DFT results

Calculations on a single Ru adatom on W(110) with Pb in a quarter of its top layer with GGA-PBEsol (remark: not checked against measurements; the adatom is metastable, as it's lower once it enters or rearranges the surface; the added element's arrangement is assumed) yield a ΔE_hop, easy direction of 1.558 eV and an E_a (exchange mechanism, adatom with surface atom) of 1.376 eV.
With HSE06 hybrid DFT, we obtain for interstitial nickel (Ni_i) in wurtzite GaN [P63mc] (charge +1, spin 1/2, about Cs symmetry, nucleus: Ni with 3 N at 1.92 to 1.98 Å and 6 Ga at 2.31 to 2.46 Å, part of the defect and with the most spin) (remark: transition-metal guests' couplings missed their lab check; much of the isotropic part may be the PAW potential's error; the orbital term is left out, and may be large) a ⁶¹Ni isotropic hyperfine coupling constant a_iso of 64.4 MHz.
With HSE06 on r²SCAN geometries, we obtain for an O atom (bonded to 3 Ga; 3.08 Å from the defect) at an O vacancy holding one H (charge +1; as H on metal; the missing O was bonded to 3 Ga; nearest metals Ga at 1.8 Å, Ga at 2.2 Å, Ga at 2.4 Å, Ga at 3.3 Å and Ga at 3.5 Å) in Ga-Zn-O in the amorphous phase (Ga:Zn at. ratio 5:1) (remark: such values missed their lab check; a learned potential made the glass) a ¹⁷O quadrupole coupling constant (C_Q) of 6.54 MHz.
Calculations on an isolated neutral Ru–Pt atom pair (lowest state found, φ defined by V(r) = (Z_1Z_2e²/4πε_0r)φ(r)) with scalar-relativistic r²SCAN (remark: not checked against measurements; lacks spin-orbit coupling, which matters here) yield a Coulomb screening factor for atoms 1.8 Å apart of 3.22e-05, a Coulomb screening factor for atoms 2 Å apart of -0.000113 and a Coulomb screening factor for atoms 2.2 Å apart of -0.000168.